Computed values

| formula | symmetry | case | theory | remark | result |
|---|---|---|---|---|---|
| ordered Hf0.5Zr0.5O2 | Pc | defect pair of a lanthanum-for-hafnium substitution and an oxygen vacancy, polar orthorhombic phase, Hf and Zr in alternate (001) planes, charge +2, spin 1/2, on the O site with 2 Hf and 1 Zr at a mean 2.11 Å, about C1 symmetry, nucleus: O with 2 Hf at 2.05 to 2.12 Å and 1 Zr at 2.16 Å, 2.68 Å from the atom with the most spin | PBEsol on HSE06 geometries | the defect's images may have set the spin's place | ¹⁷O isotropic hyperfine coupling constant -4.97 MHz; anisotropic ¹⁷O hyperfine coupling constant b (A∥ = a + 2b) -11.5 MHz; ¹⁷O quadrupolar coupling constant C_Q 0.71 MHz; atomic spin population (Voronoi partitioning) 0.073 electrons |
| monoclinic HfO2 | P21/c | defect pair of a magnesium-for-hafnium substitution and a tungsten-for-hafnium substitution, charge -1, spin 1/2, about C1 symmetry, nucleus: O with 1 W at 1.86 Å, 1 Hf at 2.09 Å and 1 Mg at 2.30 Å, 1.86 Å from the atom with the most spin | DD-PBE0 on HSE06 geometries | - | ¹⁷O isotropic hyperfine coupling constant 1.16 MHz; anisotropic ¹⁷O hyperfine coupling constant b (A∥ = a + 2b) -6.17 MHz; ¹⁷O quadrupolar coupling constant C_Q -2.62 MHz; atomic spin population (Voronoi partitioning) 0.031 electrons |
| sapphire (Al2O3) | - | defect pair of a silicon-for-aluminum substitution and a zirconium-for-aluminum substitution, charge -1, spin 1/2, about C1 symmetry, nucleus: O with 2 Al at 1.71 to 1.75 Å and 1 Zr at 2.11 Å, 2.11 Å from the atom with the most spin | HSE06 | this charge is never the stable one | ¹⁷O isotropic hyperfine coupling constant -4.69 MHz; anisotropic ¹⁷O hyperfine coupling constant b (A∥ = a + 2b) -7.05 MHz; ¹⁷O quadrupolar coupling constant C_Q -3.17 MHz; EFG asymmetry parameter η 0.67; atomic spin population (Voronoi partitioning) 0.070 electrons; s-projected spin magnetization within the atom's PAW sphere 0.001 electrons |
| cubic In2O3 | - | defect pair of a nitrogen-for-oxygen substitution and a zinc-for-indium substitution, charge +3, spin 1/2, on the In site with 6 O at a mean 2.19 Å, about C1 symmetry, nucleus: O with 1 N at 1.33 Å and 2 In at 2.29 to 2.31 Å, 1.33 Å from the atom with the most spin, mean of 2 alike | PBEsol on HSE06 geometries | - | ¹⁷O isotropic hyperfine coupling constant -7.67 MHz; anisotropic ¹⁷O hyperfine coupling constant b (A∥ = a + 2b) -26.6 MHz; ¹⁷O quadrupolar coupling constant C_Q -10.7 MHz; atomic spin population (Voronoi partitioning) 0.158 electrons |
| low quartz (SiO2) | - | defect pair of a sulfur-for-oxygen substitution and the copper interstitial, charge 0, spin 1/2, about C1 symmetry, nucleus: O with 2 Si at 1.61 to 1.63 Å, 3.4 Å from the atom with the most spin | r²SCAN on HSE06 geometries | this charge is never the stable one; in a test radical the isotropic part was over 25% off the all-electron value | ¹⁷O isotropic hyperfine coupling constant -10.3 MHz; anisotropic ¹⁷O hyperfine coupling constant b (A∥ = a + 2b) -2.64 MHz |
| C-type Y2O3 | - | silicon-for-yttrium substitution, charge 0, spin 1/2, on the Y site with 6 O at a mean 2.28 Å, about C1 symmetry, nucleus: O with 4 Y at 2.25 to 2.30 Å, 4.2 Å from the atom with the most spin | r²SCAN on HSE06 geometries | this charge is never the stable one; in a test radical the isotropic part was over 25% off the all-electron value | ¹⁷O isotropic hyperfine coupling constant -9.53 MHz; anisotropic ¹⁷O hyperfine coupling constant b (A∥ = a + 2b) -2.17 MHz |
| antiferrodistortive SrTiO3 | - | silver-for-titanium substitution, charge 0, spin 1/2, about C1 symmetry, nucleus: O with 1 Ag at 1.97 Å, 1 Ti at 2.03 Å and 3 Sr at 2.60 to 2.77 Å, 1.97 Å from the atom with the most spin | DD-PBE0 on HSE06 geometries | this charge is never the stable one; some of the distortion may be the host's own | ¹⁷O isotropic hyperfine coupling constant -14.6 MHz; anisotropic ¹⁷O hyperfine coupling constant b (A∥ = a + 2b) -7.36 MHz; ¹⁷O quadrupolar coupling constant C_Q -9.34 MHz; atomic spin population (Voronoi partitioning) 0.040 electrons |
| MgO | - | defect pair of a sodium-for-magnesium substitution and a titanium-for-magnesium substitution, charge -1, spin 1, about C2v symmetry, nucleus: O with 6 Mg at 2.10 to 2.11 Å, 4.72 Å from the atom with the most spin, mean of 4 alike | HSE06 | - | ¹⁷O isotropic hyperfine coupling constant -0.33 MHz; anisotropic ¹⁷O hyperfine coupling constant b (A∥ = a + 2b) -0.12 MHz; ¹⁷O quadrupolar coupling constant C_Q 0.07 MHz; atomic spin population (Voronoi partitioning) 0.001 electrons |
| anatase TiO2 | I41/amd | manganese-for-titanium substitution, charge +1, spin 2, about Cs symmetry, nucleus: O with 1 Mn at 1.84 Å and 2 Ti at 1.95 to 1.99 Å, 1.84 Å from the atom with the most spin | PBEsol on HSE06 geometries | a lower, rearranged state exists; a state with opposed spins is lower; the ground state is unsure; not a gapped ground state in this method | ¹⁷O isotropic hyperfine coupling constant 0.98 MHz; anisotropic ¹⁷O hyperfine coupling constant b (A∥ = a + 2b) 2.29 MHz; ¹⁷O quadrupolar coupling constant C_Q -3.31 MHz; atomic spin population (Voronoi partitioning) 0.055 electrons |
| HfSiO4 | I41/amd | defect pair of an aluminum-for-silicon substitution and a titanium-for-hafnium substitution, charge 0, spin 1/2, about Cs symmetry, nucleus: O with 1 Si at 1.63 Å and 2 Hf at 2.11 to 2.29 Å, 2.85 Å from the atom with the most spin, mean of 2 alike | r²SCAN on HSE06 geometries | in a test radical the isotropic part was over 25% off the all-electron value | ¹⁷O isotropic hyperfine coupling constant -3.93 MHz; anisotropic ¹⁷O hyperfine coupling constant b (A∥ = a + 2b) -4.66 MHz |
| ZrSiO4 | I41/amd | La on Zr's site, charge 0, spin 1/2, about C1 symmetry, nucleus: O with 1 Si at 1.64 Å and 2 Zr at 2.14 to 2.28 Å, 2.72 Å from the atom with the most spin | r²SCAN on HSE06 geometries | the defect's images may have set the spin's place; in a test radical the isotropic part was over 25% off the all-electron value | ¹⁷O isotropic hyperfine coupling constant -5.51 MHz; anisotropic ¹⁷O hyperfine coupling constant b (A∥ = a + 2b) -2.50 MHz |
| monoclinic ZrO2 | - | defect pair of a carbon-for-oxygen substitution and a titanium-for-zirconium substitution, charge +1, spin 1/2, on the O site with 3 Zr at a mean 2.09 Å, about C1 symmetry, nucleus: O with 2 Zr at 2.01 to 2.03 Å and 1 Ti at 2.28 Å, 2.61 Å from the atom with the most spin | PBEsol on HSE06 geometries | this charge is never the stable one | ¹⁷O isotropic hyperfine coupling constant -7.46 MHz; anisotropic ¹⁷O hyperfine coupling constant b (A∥ = a + 2b) -4.95 MHz; ¹⁷O quadrupolar coupling constant C_Q -0.50 MHz; atomic spin population (Voronoi partitioning) 0.038 electrons |
| ZnO | - | ruthenium-for-zinc substitution, charge 0, spin 2, about Cs symmetry, nucleus: O with 3 Zn at 1.95 to 1.96 Å and 1 Ru at 2.19 Å, 2.19 Å from the atom with the most spin, mean of 2 alike | r²SCAN on HSE06 geometries | in a test radical the isotropic part was over 25% off the all-electron value | ¹⁷O isotropic hyperfine coupling constant -20.1 MHz; anisotropic ¹⁷O hyperfine coupling constant b (A∥ = a + 2b) -2.52 MHz |
| rutile GeO2 | P42/mnm | F on O's site next to N on O's site, charge +1, spin 1/2, about C2v symmetry, nucleus: O with 3 Ge at 1.88 to 1.92 Å, 2.7 Å from the atom with the most spin, mean of 4 alike | r²SCAN on HSE06 geometries | in a test radical the isotropic part was over 25% off the all-electron value | ¹⁷O isotropic hyperfine coupling constant -1.71 MHz; anisotropic ¹⁷O hyperfine coupling constant b (A∥ = a + 2b) -2.84 MHz |
| beta-Ga2O3 | - | defect pair of an indium-for-gallium substitution and a gallium vacancy, charge -1, spin 1, on the Ga site with 4 O at a mean 1.84 Å and the Ga site with 6 O at a mean 2.00 Å, about Cs symmetry, nucleus: O with 4 Ga at 1.87 to 2.09 Å, 2.74 Å from the atom with the most spin, mean of 2 alike | PBEsol on HSE06 geometries | - | ¹⁷O isotropic hyperfine coupling constant -1.09 MHz; anisotropic ¹⁷O hyperfine coupling constant b (A∥ = a + 2b) -3.55 MHz; ¹⁷O quadrupolar coupling constant C_Q -2.04 MHz; atomic spin population (Voronoi partitioning) 0.041 electrons |
| hexagonal La2O3 | - | antimony-for-lanthanum substitution, charge -1, spin 1/2, about Cs symmetry, nucleus: O with 5 La at 2.43 to 2.82 Å, 2.8 Å from the atom with the most spin | r²SCAN on HSE06 geometries | this charge is never the stable one; in a test radical the isotropic part was over 25% off the all-electron value | ¹⁷O isotropic hyperfine coupling constant -22.6 MHz; anisotropic ¹⁷O hyperfine coupling constant b (A∥ = a + 2b) -7.58 MHz |
| rutile SnO2 | P42/mnm | Cd on Sn's site, charge -1, spin 1/2, about C2h symmetry, nucleus: O with 2 Sn at 2.01 Å and 1 Cd at 2.16 Å, 3.05 Å from the atom with the most spin, mean of 2 alike | HSE06 | - | ¹⁷O isotropic hyperfine coupling constant -23.8 MHz; anisotropic ¹⁷O hyperfine coupling constant b (A∥ = a + 2b) -15.1 MHz; ¹⁷O quadrupolar coupling constant C_Q 6.89 MHz; EFG asymmetry parameter η 0.12; atomic spin population (Voronoi partitioning) 0.089 electrons; s-projected spin magnetization within the atom's PAW sphere 0.004 electrons |